Q: What does CCSD(T)//PBE0-D3(BJ) give for the gas-phase reaction GaMe2Cl + H2O → GaMeCl(OH) + CH4 (remark: not checked against measurements; the barrier from the reactants' complex may be much higher)?
A: The apparent enthalpy barrier of the single step at 298 K, relative to infinitely separated reactants is 63.1 kJ/mol.

Task: estimate the ωB97M-V//ωB97X-D3(BJ) result for the gas-phase ligand exchange Si(CH3)3(N(CH3)2) + SiH2Cl2 → SiCl(CH3)3 + SiH2ClN(CH3)2 (remark: not checked against measurements).
Answer: activation enthalpy ΔH‡ at 298 K for the singlet pathway from isolated reactants 73.7 kJ/mol

Task: estimate the r²SCAN-D4//ωB97X-D3(BJ) result for the abstraction reaction SiHCl$_{3}$ + CF$_{3}$ → SiCl$_{3}$ + CHF$_{3}$ in the gas phase (remark: the same calculation in ωB97M-V missed its lab check on activation energies).
Answer: enthalpic barrier at 298 K from infinitely separated reactants along the doublet reaction path 5.7 kJ/mol

Task: estimate the ωB97M-V//ωB97X-D3(BJ) result for the gas-phase reaction Si(CH3)3(NHSi(CH3)3) + Si(OH)(NH2)3 → Si(CH3)3(OSi(NH2)3) + Si(CH3)3(NH2) (second reactant: a molecular model of a silanol on nitride; surface modeled: silicon nitride) (remark: not checked against measurements).
Answer: activation enthalpy ΔH‡ at 298 K for the singlet pathway from isolated reactants 84.0 kJ/mol

Q: What does CCSD(T)//PBE0-D3(BJ) give for the gas-phase reaction HfCl3(O2CH) → HfHCl3 + CO2 (remark: not checked against measurements)?
A: The one-step enthalpy of the transition state relative to the reactants at 298 K is 185.2 kJ/mol.

Q: What does r²SCAN+rVV10//PBE0-D3(BJ) give for the gas-phase reaction Mo((CH3)3CN)2(N(CH3)2)2 → MoH((CH3)3CN)2(N(CH3)2) + CH3NCH2 (remark: the same calculation in ωB97M-V missed its lab check on main-group barriers)?
A: The Eyring activation enthalpy at 298 K (single step) is 188.6 kJ/mol.

Q: What does r²SCAN-D4//PBE0-D3(BJ) give for the gas-phase reaction V(NEt2)4 + NH3 → V(NH2)(NEt2)3 + HNEt2 (remark: not checked against measurements; the barrier from the reactants' complex may be much higher)?
A: The apparent enthalpy barrier of the single step at 298 K, relative to infinitely separated reactants is 67.7 kJ/mol.

Task: estimate the PBE0-D3(BJ) result for the gas-phase reaction HfCl3(NEt2) → HfHCl3 + EtN=CHMe (remark: not checked against measurements; the saddle lies below the separated products).
Answer: one-step enthalpy of the transition state relative to the reactants at 298 K 169.8 kJ/mol and one-step entropy change on activation at 298 K and 1 bar -14 J/(mol K)

Task: estimate the r²SCAN-D4//ωB97X-D3(BJ) result for the gas-phase conversion of SiH$_{3}$N(CH$_{3}$)$_{2}$ to SiH$_{2}$ClN(CH$_{3}$)$_{2}$ via protonolysis by HCl with release of H$_{2}$ (remark: the same calculation in ωB97M-V missed its lab check on activation energies).
Answer: activation enthalpy ΔH‡ at 298 K for the singlet pathway from isolated reactants 90.2 kJ/mol

Task: estimate the r²SCAN-D4//ωB97X-D3(BJ) result for the gas-phase conversion of NbI$_{5}$ to NbClI$_{4}$ via protonolysis by HCl with release of HI (remark: the same calculation in ωB97M-V missed its lab check on activation energies).
Answer: activation enthalpy ΔH‡ at 298 K for the singlet pathway from isolated reactants 9.1 kJ/mol

Task: estimate the PBE0-D3(BJ) result for the gas-phase reaction S(OEt)2 → SH(OEt) + MeCHO (remark: not checked against measurements).
Answer: one-step enthalpy of the transition state relative to the reactants at 298 K 202.6 kJ/mol and one-step entropy change on activation at 298 K and 1 bar -4 J/(mol K)

Q: What does optB88-vdW//PBE0-D3(BJ) give for the gas-phase reaction AlH2(MeCp) → AlH + cyclo[C(CH3)CHCH2CHCH] (remark: the same calculation in ωB97M-V missed its lab check on main-group barriers; the saddle lies below the separated products; a bond opens before this saddle, over an unknown barrier)?
A: The Eyring activation enthalpy at 298 K (single step) is 185.9 kJ/mol.

Q: What does ωB97M(2)//PBE0-D3(BJ) give for the gas-phase reaction BiCl3 + HF → BiFCl2 + HCl (remark: not checked against measurements; the barrier from the reactants' complex may be much higher)?
A: The apparent enthalpy barrier of the single step at 298 K, relative to infinitely separated reactants is 40.7 kJ/mol.

Q: What does PBE0-D3(BJ) give for the gas-phase reaction PH2(NEtMe) → PH3 + MeN=CHMe (remark: not checked against measurements)?
A: The one-step enthalpy of the transition state relative to the reactants at 298 K is 319.6 kJ/mol and the one-step entropy change on activation at 298 K and 1 bar is -4 J/(mol K).

Q: What does PBE0-D3(BJ)//ωB97X-D3(BJ) give for Si(CH$_{3}$)$_{3}$(N(CH$_{3}$)$_{2}$) + Si$_{2}$H$_{6}$ → SiH(CH$_{3}$)$_{2}$(N(CH$_{3}$)$_{2}$) + CH$_{3}$SiH$_{2}$SiH$_{3}$ (gas phase, ligand exchange) (remark: not checked against measurements)?
A: The activation enthalpy ΔH‡ at 298 K for the singlet pathway from isolated reactants is 257.1 kJ/mol.

Task: estimate the r²SCAN-D4//PBE0-D3(BJ) result for the gas-phase reaction CoBr2 + H2 → CoHBr + HBr (remark: not checked against measurements; the saddle lies below the separated products; oxidative addition wasn't searched).
Answer: apparent enthalpy barrier of the single step at 298 K, relative to infinitely separated reactants 140.0 kJ/mol